Computed values

compound, case, theory, remark, ²⁸Si→³⁰Si isotope shift of the harmonic frequency for the defect's Si atom [cm⁻¹]
hexagonal GeO2, "Hf_Ge–Si_Ge center, charge 0, C1 symmetry, local vibrational mode: the 3rd highest of 9, mainly a stretch of O-Si", DFT-r2SCAN, "its lab check passed, but had no case like this; may lie within the host's longitudinal optical band", -5.6